{"formula": "ZrFeH", "sg": "Pmma", "xc": "SevenNet-l3i5 (machine-learned potential)", "mean atomic volume [Å³/atom]": 11.2}
{"formula": "CsCuF₆", "sg": "R3̄", "xc": "PBEsol", "bulk modulus B [GPa]": 12}
{"formula": "CsPbI₂Br", "sg": "Pmmm", "xc": "r2SCAN", "calculated band gap [eV]": 2.67}
{"formula": "LaSmBiO₂", "sg": "P4/mmm", "xc": "MACE-MPA-0 (machine-learned potential)", "heat of formation [eV atom⁻¹]": -2.76}